We ran PET-OMat-S+D3(BJ) (machine-learned potential) on Ga2Al3As5 [R3m] and found that its lowest zone-center optical phonon frequency (negative if imaginary) is 46.23 cm-1, its orientation-averaged phonon thermal conductivity at room temperature is 33.51 W/mK, its κ_lat ⊥ c at room temperature is 38.12 W/mK and its average lattice thermal conductivity of the isotopically pure crystal at room temperature is 33.81 W/mK.
We ran r²SCAN on Ca2Ti2SnSiO10 [C2, #5] (biaxially strained by +1.5% in the (010) plane) and found that its lowest zone-center optical phonon frequency (negative if imaginary) is -177.1 cm-1.
When SrZnSeO5 [C2/c, #15] (in the unit cell of SrZnTeO5) is calculated with PET-OMat-S (machine-learned potential), the lowest zone-center optical phonon frequency (negative if imaginary) is -194.8 cm-1.
When Cd4BeTe5 [R3m, #160] (+2% strain along the [0001] axis, no transverse cell relaxation) is calculated with r²SCAN, the lowest zone-center optical phonon frequency (negative if imaginary) is 22.79 cm-1.
We ran HSEsol on RuSi2 [I4/mcm, #140] and found that its lowest zone-center optical phonon frequency (negative if imaginary) is 68.63 cm-1.
When CO2 [P42/mnm, #136] (at a pressure of 6 GPa) is calculated with r²SCAN+D3(BJ), the lowest zone-center optical phonon frequency (negative if imaginary) is 159.6 cm-1.
When B2PAs [P-4m2, #115] ((100) biaxial strain, ε∥ = +1.5%, ε⊥ = 0) is calculated with PET-OMat-S (machine-learned potential), the lowest zone-center optical phonon frequency (negative if imaginary) is 252.4 cm-1.
When Ca2NiPtIn4 [Amm2, #38] is calculated with HSE, the lowest zone-center optical phonon frequency (negative if imaginary) is 75.44 cm-1.
When Tl3AsSe3 [R3m, #160] is calculated with r²SCAN, the lowest zone-center optical phonon frequency (negative if imaginary) is 18.88 cm-1.
When Lu2Zr2Ag [I4/mmm, #139] is calculated with r²SCAN, the lowest zone-center optical phonon frequency (negative if imaginary) is 58.66 cm-1.
We ran GGA-PBEsol on Sr2ThLi2S5 [C2/m] and found that its lowest zone-center optical phonon frequency (negative if imaginary) is 68.97 cm-1, its average high-frequency dielectric constant is 5.557 and its long-wavelength index of refraction (isotropic average) is 2.357.
We ran PET-OMat-S (machine-learned potential) on ThTlInF6 [P-6, #174] ((0001) biaxial strain, ε∥ = +3%, ε⊥ = 0) and found that its lowest zone-center optical phonon frequency (negative if imaginary) is -38.64 cm-1.